Computed values

MgSn2Te3 (P-3m1) by MACE-MPA-0 (machine-learned potential) -> heat of formation -0.47 eV per atom